La$_2$IrO$_5$ (I4/m, no. 87), under biaxial strain of -0.8% in the (100) plane / GGA-PBEsol / average volume per atom: 14.2 Å³ per atom
normal spinel magnesium orthotitanate / rigid-ion Morse (force field) / average volume per atom: 10.8 Å³ per atom